Simulation summary

r2SCAN gives AuSc4TeSe2 (P2/m) an electric field gradient (EFG) Vzz at gold nuclei of -27.2 ×10²¹ V/m², an EFG asymmetry (Au) of 0.55, a magnitude of CQ(Au) of 360 MHz and a highest Au NQR frequency of 189 MHz.
r2SCAN+rVV10 predicts that Rb6AuH2Cl3 (C2/m) has an electric field gradient (EFG) Vzz at gold nuclei of 2.28 ×10²¹ V/m², an EFG asymmetry (Au) of 0.06, a magnitude of CQ(Au) of 30.2 MHz and a highest Au NQR frequency of 15.1 MHz.
r2SCAN+rVV10 predicts that AuCl (I41/amd) has an electric field gradient (EFG) Vzz at gold nuclei of -31.4 ×10²¹ V/m², an EFG asymmetry (Au) of 0.07, a magnitude of CQ(Au) of 416 MHz and a highest Au NQR frequency of 208 MHz.
r2SCAN+rVV10 predicts that BaYAuSe2S (Cmcm) has an electric field gradient (EFG) Vzz at gold nuclei of -5.26 ×10²¹ V/m², an EFG asymmetry (Au) of 0.63, a magnitude of CQ(Au) of 69.6 MHz and a highest Au NQR frequency of 37.1 MHz.
r2SCAN predicts that Y3IrGa3Si2 (P-62m) has an electric field gradient (EFG) Vzz at iridium nuclei of 7.14 ×10²¹ V/m², an EFG asymmetry (Ir) of 0.00, a magnitude of CQ(Ir) of 141 MHz and a highest Ir NQR frequency of 70.4 MHz.
r2SCAN predicts that CaYPt2 (P4/mmm) has an electric field gradient (EFG) Vzz at platinum nuclei of -1.62 ×10²¹ V/m² and an EFG asymmetry (Pt) of 0.00.
r2SCAN predicts that V5Au (Cmmm) has an electric field gradient (EFG) Vzz at gold nuclei of 28.0 ×10²¹ V/m², an EFG asymmetry (Au) of 0.41, a magnitude of CQ(Au) of 371 MHz and a highest Au NQR frequency of 190 MHz.
r2SCAN predicts that Ba8ZnGa2 (C2/m) has an electric field gradient (EFG) Vzz at zinc nuclei of 1.21 ×10²¹ V/m², an EFG asymmetry (Zn) of 0.21, a magnitude of CQ(Zn) of 3.56 MHz, a highest Zn NQR frequency of 1.06 MHz, an electric field gradient (EFG) Vzz at gallium nuclei of -4.13 ×10²¹ V/m² and an EFG asymmetry (Ga) of 0.61.
r2SCAN+rVV10 gives Rb2AuVSe4 (Fddd) an electric field gradient (EFG) Vzz at gold nuclei of -11.7 ×10²¹ V/m² and an EFG asymmetry (Au) of 0.15.
r2SCAN predicts that Ca2Ir2Zn3 (C2/m) has an electric field gradient (EFG) Vzz at iridium nuclei of 23.3 ×10²¹ V/m² and an EFG asymmetry (Ir) of 0.51.
r2SCAN+rVV10 predicts that BaAuScSe3 (P21/m) has an electric field gradient (EFG) Vzz at gold nuclei of 12.7 ×10²¹ V/m² and an EFG asymmetry (Au) of 0.17.
r2SCAN+rVV10 predicts that Tl3OsBr2Cl6 (C2/m) has an electric field gradient (EFG) Vzz at osmium nuclei of -7.15 ×10²¹ V/m², an EFG asymmetry (Os) of 0.27, a magnitude of CQ(Os) of 149 MHz and a highest Os NQR frequency of 75.3 MHz.
r2SCAN predicts that Tm5Ir2 (C2/c) has an electric field gradient (EFG) Vzz at iridium nuclei of 20.4 ×10²¹ V/m², an EFG asymmetry (Ir) of 0.46, a magnitude of CQ(Ir) of 402 MHz and a highest Ir NQR frequency of 208 MHz.
r2SCAN predicts that IrGa3 (Cmcm) has an electric field gradient (EFG) Vzz at iridium nuclei of 20.4 ×10²¹ V/m², an EFG asymmetry (Ir) of 0.59, a magnitude of CQ(Ir) of 403 MHz and a highest Ir NQR frequency of 213 MHz.
r2SCAN predicts that RbIrPbH6 (P3m1) has an electric field gradient (EFG) Vzz at iridium nuclei of -7.95 ×10²¹ V/m² and an EFG asymmetry (Ir) of 0.00.
r2SCAN gives SrPdPtGe2 (P4/nmm) an electric field gradient (EFG) Vzz at platinum nuclei of -1.65 ×10²¹ V/m² and an EFG asymmetry (Pt) of 0.00.
r2SCAN+rVV10 gives EuHgSnS4 (Ama2) an electric field gradient (EFG) Vzz at mercury nuclei of -28.4 ×10²¹ V/m² and an EFG asymmetry (Hg) of 0.68.
r2SCAN predicts that Ti2RhPt (C2/m) has an electric field gradient (EFG) Vzz at platinum nuclei of -3.20 ×10²¹ V/m² and an EFG asymmetry (Pt) of 0.77.
r2SCAN gives BaAuZn (P-6m2) an electric field gradient (EFG) Vzz at gold nuclei of 27.3 ×10²¹ V/m² and an EFG asymmetry (Au) of 0.00.
r2SCAN predicts that TaAgAu (P4/nmm) has an electric field gradient (EFG) Vzz at gold nuclei of -8.72 ×10²¹ V/m², an EFG asymmetry (Au) of 0.00, a magnitude of CQ(Au) of 115 MHz and a highest Au NQR frequency of 57.7 MHz.
r2SCAN+rVV10 predicts that La8Ir3PdTe4 (R-3m) has an electric field gradient (EFG) Vzz at iridium nuclei of -8.46 ×10²¹ V/m², an EFG asymmetry (Ir) of 0.27, a magnitude of CQ(Ir) of 167 MHz and a highest Ir NQR frequency of 84.5 MHz.
r2SCAN gives PtAg14Au (Amm2) an electric field gradient (EFG) Vzz at platinum nuclei of -4.11 ×10²¹ V/m², an EFG asymmetry (Pt) of 0.47, an electric field gradient (EFG) Vzz at gold nuclei of -13.8 ×10²¹ V/m², an EFG asymmetry (Au) of 0.01, a magnitude of CQ(Au) of 182 MHz and a highest Au NQR frequency of 91.1 MHz.
r2SCAN predicts that Sr8AgGa2 (Cm) has an electric field gradient (EFG) Vzz at silver nuclei of 5.84 ×10²¹ V/m², an EFG asymmetry (Ag) of 0.33, an electric field gradient (EFG) Vzz at gallium nuclei of 7.24 ×10²¹ V/m², an EFG asymmetry (Ga) of 0.34, a magnitude of CQ(Ga) of 29.9 MHz and a highest Ga NQR frequency of 15.2 MHz.
r2SCAN gives LaRuIrP2 (P4/nmm) an electric field gradient (EFG) Vzz at ruthenium nuclei of 0.74 ×10²¹ V/m².
r2SCAN predicts that UIr2 (Fd-3m) has an electric field gradient (EFG) Vzz at iridium nuclei of -21.9 ×10²¹ V/m², an EFG asymmetry (Ir) of 0.00, a magnitude of CQ(Ir) of 431 MHz and a highest Ir NQR frequency of 216 MHz.
r2SCAN gives TiAuZn (P-6m2) an electric field gradient (EFG) Vzz at gold nuclei of 20.7 ×10²¹ V/m² and an EFG asymmetry (Au) of 0.01.
r2SCAN gives Ba8PdPtAu2 (P2/m) an electric field gradient (EFG) Vzz at gold nuclei of 8.85 ×10²¹ V/m², an EFG asymmetry (Au) of 0.62, a magnitude of CQ(Au) of 117 MHz and a highest Au NQR frequency of 62.2 MHz.
r2SCAN gives PuPd2Au4 (I4/mmm) an electric field gradient (EFG) Vzz at gold nuclei of 21.0 ×10²¹ V/m² and an EFG asymmetry (Au) of 0.86.
r2SCAN gives Ti3Au2Ga (P4/mmm) an electric field gradient (EFG) Vzz at gold nuclei of -19.2 ×10²¹ V/m², an EFG asymmetry (Au) of 0.00, a magnitude of CQ(Au) of 254 MHz and a highest Au NQR frequency of 127 MHz.
r2SCAN predicts that NiPt2 (I4/mmm) has an electric field gradient (EFG) Vzz at platinum nuclei of 2.21 ×10²¹ V/m² and an EFG asymmetry (Pt) of 0.00.
r2SCAN+rVV10 predicts that IrI2Cl (C2/m) has an electric field gradient (EFG) Vzz at iridium nuclei of 4.22 ×10²¹ V/m², an EFG asymmetry (Ir) of 0.49, a magnitude of CQ(Ir) of 83.2 MHz and a highest Ir NQR frequency of 43.3 MHz.
r2SCAN predicts that Sr3CaGa (P42/mnm) has an electric field gradient (EFG) Vzz at calcium nuclei of 1.88 ×10²¹ V/m², an EFG asymmetry (Ca) of 0.93, a magnitude of CQ(Ca) of 1.86 MHz, a highest Ca NQR frequency of 0.361 MHz, an electric field gradient (EFG) Vzz at gallium nuclei of 3.35 ×10²¹ V/m² and an EFG asymmetry (Ga) of 0.58.